DFT-HSE06 run on AuKSe2 (space group No. 127) finished: calculated band gap = 1.75 eV
r2SCAN+U run on RaNd2FeO5 (space group I4/mcm) (remark: 4f levels left out) finished: calculated band gap = 2.20 eV
DFT-HSE06 run on KF3 (space group No. 166) finished: calculated band gap = 4.29 eV
DFT-HSE06 run on HgSiTe3 (space group No. 12) finished: calculated band gap = 0.86 eV